First-principles data

When a vacancy–hydrogen defect pair (V_Mo–H_i) in 2H-MoS2 (2H, expt. lattice constants, q = -3, Cs defect symmetry) is calculated with RPBE (remark: the structure may be metastable in r2SCAN), the bond length r(H–S) in the defect centre is 1.363 Å.